Task: estimate the r²SCAN result for Ca3V2O8 [C2/m].
Answer: average partial charge on calcium by Bader partitioning 1.64 e, average partial charge on vanadium by Bader partitioning 2.25 e and average partial charge on oxygen by Bader partitioning -1.18 e

Task: estimate the r²SCAN result for CaNbPd6 [P4/mmm].
Answer: density of states at the Fermi energy 0.21 per eV per atom

Task: estimate the r²SCAN result for ZrTi2Pd9 [P4/mmm].
Answer: interband ε2 at 0.5 eV 16, interband ε2 at 0.75 eV 15, interband ε2 at 1 eV 21, interband ε2 at 1.25 eV 27, interband ε2 at 1.5 eV 43 and interband ε2 at 2 eV 50

Task: estimate the r²SCAN+U shifted to the HSE06 gap result for CuMg30VO32 [Pmmm].
Answer: n(0) 1.70, high-frequency dielectric constant 2.91, refractive index at 589 nm 1.76, Δn (long-wavelength limit) 0.062, birefringence at 589 nm 0.104 and threshold energy for direct absorption of 1 per micrometer 2.15 eV

Q: What does r²SCAN give for NbPd2Pt4 [C2/m]?
A: The bare conduction-electron plasma energy Ep is 3.64 eV, the smallest principal value of unscreened ħω_p is 3.06 eV, the plasmonic quality factor −ε1/ε2 at 633 nm is 0.07, the αs (opaque sample) is 33 %, the daylight transmittance of a 10 nm film is 12 % and the width of the energy range where the principal components of Re ε differ in sign is 0.00 eV.

Task: estimate the r²SCAN result for Ti2MoAu [P4/mmm].
Answer: density of states at the Fermi energy 0.79 per eV per atom

Q: What does r²SCAN give for RaAu2O4 [I4_1/a]?
A: The atomic volume is 16.1 Å³/atom.

Task: estimate the r²SCAN result for Pu2TcAu [P4/mmm].
Answer: D(EF) with spin-orbit interaction 1.65 per eV per atom

Task: estimate the r²SCAN result for Ni5Ru [Cmmm].
Answer: Ni 3d partial density of states at the Fermi level per eV per Ni atom 0.78 and Ru 4d partial density of states at the Fermi level per eV per Ru atom 0.65

Q: What does r²SCAN give for Cd2PaPuO8 [Cmmm]?
A: The Pu-site μ_spin magnitude (incl. SOC) is 1.01 μB.

Task: estimate the r²SCAN+U+rVV10 result for CoC8O4F4·4H2O [P-1].
Answer: spontaneous magnetization 0.13 T

Q: What does r²SCAN give for AgFe2S3 [P21/c]?
A: The shear modulus G is 16.1 GPa, the Young's modulus is 43.7 GPa, the ν is 0.36, the ρ is 4.23 g/cm³, the bulk modulus of elasticity is 49.6 GPa and the universal anisotropy index (5G_V/GR + KV/KR − 6) is 0.43.
In experiments on AgFe2S3 (argentopyrite, Pmmn), the density is 4.25 g/cm³.